Calculated properties

Q: What does SCAN give for CaCu2S2 (P-3m1, #164) (remark: doubtful: it includes the strain energy of another functional's geometry)?
A: The energy of formation is -1.10 eV per atom.

Q: What does HSE06 give for LiAgAl2Se4 (I-42m, #121)?
A: The energy of formation is -0.99 eV per atom.